{"formula": "YPtAs", "sg": "P6₃mc", "xc": "GGA-PBEsol", "total magnetic moment per atom [μB/atom]": 0.00}
{"formula": "Cs₄Au₂(CN)Cl", "sg": "R3m", "xc": "r²SCAN+rVV10", "total magnetic moment per atom [μB/atom]": 0.00}
{"formula": "CaNiSi", "sg": "P4/nmm", "xc": "r²SCAN+rVV10", "total magnetic moment per atom [μB/atom]": 0.00}
{"formula": "LuMnNi₃Cu", "sg": "R3m", "xc": "r²SCAN", "total magnetic moment per atom [μB/atom]": 0.80}
{"formula": "NaBaBi", "sg": "P-62m", "xc": "HSEsol", "total magnetic moment per atom [μB/atom]": 0.00}
{"formula": "LiAg₂TiCl₆", "sg": "C2/m", "xc": "r²SCAN+U+rVV10", "remark": "the magnetic order is undecided", "total magnetic moment per atom [μB/atom]": 0.10}
{"formula": "PdVF₆", "sg": "P2/m", "xc": "r²SCAN+U", "total magnetic moment per atom [μB/atom]": 0.00}
{"formula": "Na₂Se (sodium selenide)", "sg": "Cmce", "xc": "r²SCAN+rVV10", "total magnetic moment per atom [μB/atom]": 0.00}
{"formula": "AgPO₃ (silver metaphosphate)", "sg": "P4₁22", "xc": "GGA-PBE", "total magnetic moment per atom [μB/atom]": 0.00}
{"formula": "Sm₂NiIrO₆ double perovskite", "xc": "HSE", "remark": "4f moments left out", "total magnetic moment per atom [μB/atom]": 0.30}
{"formula": "FeHfO3", "sg": "R-3", "xc": "GGA-PBE", "total magnetic moment per atom [μB/atom]": 0.80}
{"formula": "CaZn", "sg": "Cmcm", "xc": "r²SCAN+rVV10", "total magnetic moment per atom [μB/atom]": 0.00}
{"formula": "Fe2TcSi", "sg": "I4/mmm", "xc": "GGA-PBE", "total magnetic moment per atom [μB/atom]": 0.70}
{"formula": "LuPtSn", "sg": "P6̄2m", "xc": "r²SCAN+rVV10", "total magnetic moment per atom [μB/atom]": 0.00}
{"formula": "Ba₂Pd₃O₄Br₂", "sg": "I4/mmm", "xc": "rev-vdW-DF2", "total magnetic moment per atom [μB/atom]": 0.00}
{"formula": "RbTlO", "sg": "C2/m", "xc": "GGA-PBE", "total magnetic moment per atom [μB/atom]": 0.00}
{"formula": "Na2EuS2", "sg": "P-3m1", "xc": "r²SCAN+rVV10", "total magnetic moment per atom [μB/atom]": 1.40}
{"formula": "Li₁₁Mn₂Rh₄Ir₃O₂₀", "sg": "P1̄", "xc": "r²SCAN+U", "remark": "the magnetic order is undecided", "total magnetic moment per atom [μB/atom]": 0.15}
{"formula": "SrSiN2", "sg": "Fd-3m", "xc": "r²SCAN+rVV10", "total magnetic moment per atom [μB/atom]": 0.00}
{"formula": "PmBiO₃", "sg": "C2", "xc": "r²SCAN", "remark": "4f moments left out", "total magnetic moment per atom [μB/atom]": 0.00}
{"formula": "Sc6Tl2B", "sg": "P-3m1", "xc": "r²SCAN", "total magnetic moment per atom [μB/atom]": 0.10}
{"formula": "AgVO₃ (silver metavanadate)", "sg": "R3̄", "xc": "r²SCAN", "total magnetic moment per atom [μB/atom]": 0.00}
{"formula": "NaBiW₂O₈ (sodium bismuth tungstate)", "sg": "I4̄", "xc": "r²SCAN+rVV10", "total magnetic moment per atom [μB/atom]": 0.00}
{"formula": "Ge₂H₃ICl₂", "sg": "P1", "xc": "rev-vdW-DF2", "total magnetic moment per atom [μB/atom]": 0.00}
{"formula": "Ra₂YGaTe₅", "sg": "P1̄", "xc": "r²SCAN", "total magnetic moment per atom [μB/atom]": 0.00}
{"formula": "CaHf₃S₆F₂", "sg": "R3̄m", "xc": "r²SCAN+rVV10", "total magnetic moment per atom [μB/atom]": 0.00}
{"formula": "BePO₃F", "sg": "P31c", "xc": "HSE", "total magnetic moment per atom [μB/atom]": 0.00}
{"formula": "Ac2SeF4", "sg": "R-3m", "xc": "r²SCANh", "total magnetic moment per atom [μB/atom]": 0.00}
{"formula": "BaIn₂As₂", "sg": "P2/m", "xc": "r²SCAN+rVV10", "total magnetic moment per atom [μB/atom]": 0.00}
{"formula": "Ni₁₁P₂", "sg": "C2/m", "xc": "GGA-PBE", "total magnetic moment per atom [μB/atom]": 0.05}
{"formula": "ReCoBe₄", "sg": "F4̄3m", "xc": "r²SCAN", "total magnetic moment per atom [μB/atom]": 0.37}
{"formula": "Ag₉FeO₁₀", "sg": "C2/m", "xc": "r²SCAN+U", "total magnetic moment per atom [μB/atom]": 0.00}